DFT results

Formula & Space group & System & Theory & Remark & Result \\
\hline
ordered Hf0.75Ti0.25N & No. 2 & (010) biaxial strain ε = +1.5% (a {110} plane of the underlying cubic structure) & DFT (PBE) & - & density of states N(E) averaged over approximately EF ± 0.4 eV 0.383 states/eV per atom \\
SnSi2 & C2/m & As substituting for Sn (next to 1 Si and 3 Sn), 8.33% As & DFT (PBE) & - & density of states N(E) averaged over approximately EF ± 0.4 eV 0.164 states/eV per atom \\
NaPb3 & Pm-3m & In substituting for Pb, 8.33% In & DFT (PBEsol) & - & density of states N(E) averaged over approximately EF ± 0.4 eV 0.453 states/eV per atom \\
NbWS3Te & No. 156 & - & r2SCAN meta-GGA & doubtful & density of states N(E) averaged over approximately EF ± 0.4 eV 0.457 states/eV per atom \\
BaTi2Sb2S & P4/mmm & - & DFT (PBEsol) & - & density of states N(E) averaged over approximately EF ± 0.4 eV 0.881 states/eV per atom; degree of spin polarisation around EF 19.68 %; largest atomic spin magnetic moment 0.522 Bohr magnetons \\
α-Ti & No. 194 & - & DFT (PBE) & - & density of states N(E) averaged over approximately EF ± 0.4 eV 1.258 states/eV per atom \\
ZrNbMo2S8 & No. 156 & In substituting for Mo (InMo) (site 2 of 2), 1-in-6 replacement & vdW-DF-C09 & - & density of states N(E) averaged over approximately EF ± 0.4 eV 0.408 states/eV per atom \\
In2GaP2Bi & No. 156 & - & vdW-DF-cx & - & density of states N(E) averaged over approximately EF ± 0.4 eV 0.058 states/eV per atom \\